Crystal	Case	Method	Remark	Result
gaseous BMe	name: methylboron	PBE0-D3(BJ)//ωB97X-D3(BJ)	-	VIE 8.60 eV; first adiabatic ionization energy 8.53 eV
amorphous SiO2 after drying, with 1.4 free OH/nm² and exposed, strained Si centers	C atom (in C7H5CoO2; bonded to O and Co) of reacted CoCp(CO)2 (inserted into a surface Si-O bond), coverage 0.69 per nm²	r2SCAN on r2SCAN+rVV10 geometries	one small patch, and a learned potential made the glass; the surface is metastable, as it has a lower form; other products may be lower; less sure, as electrons probably drifted into a level that the hole pulls down	final-state Bader charge of C, including the core-hole charge 0.39 e; increase in the adsorbate's Bader electron population with the core hole (an overestimate of the charge transfer) 0.31
WF6 precursor or reactant on an unpassivated α-Al2O3(0001) surface	coverage 0.73 per nm², intact	r2SCAN+rVV10	partly dissociated, with a bond stretched by over 18%; at best metastable, as a reacted form is lower in r2SCAN+rVV10; a bond of the surface opens	net Bader charge of the adsorbate -0.55 e; adsorption-induced change in vacuum level, ΔE_vac 0.65 eV
water-induced Ge–H scission in GeH3-H under aqueous conditions	3 further explicit waters, in pure water, direct path with no adduct	PBE0-D3(BJ)/SMD//B3LYP-D4	this method missed its lab check	Gibbs free energy of the reactant complex relative to the separated reactants at 25 °C 17.0 kJ/mol; free energy barrier measured from the isolated reactants at 25 °C for forming Ge–O and breaking Ge–H with 4 H transfers 175.0 kJ/mol; ΔG of the product complex vs. separated reactants (25 °C) 20.7 kJ/mol
unsupported (011) nanosheet comprising 8 cationic layers of m-HfO2 (P21/c)	at +3% biaxial strain, bare	LDA on r2SCAN+rVV10 geometries	not checked against measurements	specific surface energy (mean of both faces, relative to the equally strained crystal) 1.68 J m⁻²; energy with respect to strain-free monoclinic bulk (P21/c) 610.0 meV per cation; bulk energy change from the unstrained monoclinic (P21/c) phase to the parent crystal at the slab's strain 90.9 meV per cation; magnitude of the vacuum-level step across the film 0.00 eV
van der Waals stack of two identically oriented H-MoTe2 monolayers arranged as AbA BcB	sites lettered from the bottom, anions in capitals, in an applied vertical field D/ε0, positive upward, atoms held fixed, steps are vacuum above minus below, without the applied field's own drop	rev-vdW-DF2	not checked against measurements	Δφ (D/ε_0 = 2 V/nm) 2499.1 mV
amorphous InGaZnO4	In atom (neighbours O at 2.10, 2.11, 2.12, 2.14, 2.15 and 2.51 Å; nearest metal Zn at 3.09 Å; 3.1 Å from the defect) at interstitial H (charge +1; as a hydroxyl; nearest metals In at 2.5 Å, In at 2.7 Å, Ga at 2.7 Å, Ga at 2.9 Å and In at 3.1 Å)	HSE06 ΔSCF on r2SCAN geometries	not checked against measurements; a learned potential made the glass; without the cell's charged background, about 0.2 eV higher per unit of positive charge	core-electron binding energy shift ΔCEBE of In 3d from the In mean in the defect-free film 0.04 eV
the reaction WOF4* + SiH3* → WOF3* + SiH3F* on Si-terminated tetragonal WSi2(112)	-	rev-vdW-DF2	this method puts whole depositions too far uphill	energy of reaction with all species adsorbed separately -1.19 eV
a-GaZnO (Ga:Zn = 5:1)	O atom (bonded to 3 Ga; 2.79 Å from the defect) at an O vacancy holding one H (charge +1; as H on metal; the missing O was bonded to 3 Ga; nearest metals Ga at 1.7 Å, Ga at 1.8 Å, Ga at 2.2 Å, Ga at 3.5 Å and Ga at 3.5 Å)	DFT-r2SCAN	not checked against measurements; a learned potential made the glass; without the cell's charged background, about 0.2 eV higher per unit of positive charge; with the core hole its sign may differ	initial-state O 1s core-level shift (CLS) from the mean O binding energy in the defect-free film 0.57 eV; initial-state chemical shift of the O 1s XPS binding energy from the same atom's defect-free value 0.55 eV
bare molybdenum(110)	reaction MoOF4 → MoOF3* + F* at a full inhibitor layer of acetylacetone (enol) (bound by Hacac → C5H7O2* + ½ H2; 3.3 per nm²), 1.54 nm² cell, gas at 10 Pa	transition-state theory on optB88-vdW//r2SCAN+rVV10	not checked against measurements; each molecule is taken to wait as the bound ion; from a constrained structure, not a true saddle; other bonds change too; the top may be a constrained point on the way into the layer; with estimated vibrations	decadic logarithm of the reverse reaction rate constant, k in s⁻¹, at 400 °C 3.6
amorphous hydrogenated silicon carbonitride (a-SiCN:H) containing 39 at.% hydrogen (Si36N22C28H54 model)	one N2 molecule, at one cell's lowest site, centred 2.75 Å from the nearest atom of the undisturbed glass, closest contact N to H 2.65 Å	r2SCAN+rVV10	not checked against measurements; the glass is a bond-switching model	solution energy (relative to the free gas, negative if bound) -0.26 eV; ZPE correction to E_sol 0.03 eV
Si(100)-(2×1)-H with singly H-terminated dimer atoms	reaction Si-H* + AlEt3 → Si-AlEt2* + C2H6 (ligand exchange on a hydrogen-ended surface), 1.18 nm² cell	ωB97M-V//r2SCAN+rVV10	not checked against measurements	transition-state energy relative to the adsorbed state 1.13 eV; E_TS − E(separated reactants) 0.34 eV; ΔE‡_rev (adsorbed products) 1.55 eV; overall barrier height, largest energy difference between any state and a later, higher one, counting desorption 1.13 eV
aqueous cleavage of the Si-O bond of SiH(OH)2-OSiH3 (a cluster model of hydrogen silsesquioxane) by water (helped by H3PO4)	3 further explicit waters, etchant at 1 mol/L, associative path	r2SCAN-D4/SMD//B3LYP-D4	this method missed its lab check; in ωB97M-V/SMD it lies below a neighboring minimum, so is no barrier from that side	free energy of the Si–O bond-forming transition state TS1 relative to the isolated reactants at 25 °C 51.8 kJ/mol; ΔG of TS2 vs. separated reactants (H transfer, 25 °C) 65.0 kJ/mol; free energy of the third transition state (Si-O bond breaking with hydrogen transfer) with respect to the isolated reactants at 25 °C 62.6 kJ/mol
the (10-11)[1-210] symmetric tilt grain boundary in hcp Ru	-	DFT-r2SCAN	not checked against measurements	work of separation, W_sep 5.73 J m⁻²
CsCl-type OsHf	r2SCAN structure	PBEsol + Boltzmann transport with a constant mean free path	not checked against measurements	orbital magnetoresistance with the field perpendicular to the current (three-axis average, field × mean free path = 100 T nm) 1.3 %; orbital magnetoresistance with the field perpendicular to the current (three-axis average, field × mean free path = 1000 T nm) 55 %; orbital Δρ/ρ (B ∥ I, three-axis average, Bℓ = 100 T nm) 0.15 %; orbital Δρ/ρ (B ∥ I, three-axis average, Bℓ = 1000 T nm) 2.1 %
P42/nmc tetragonal Hf0.5Zr0.5O2 containing 9.38% titanium on the metal sites	stress-free, one quasi-random Zr15Hf14Ti3O64 cell	DFT (LDA)	not checked against measurements	mean high-frequency relative permittivity 5.51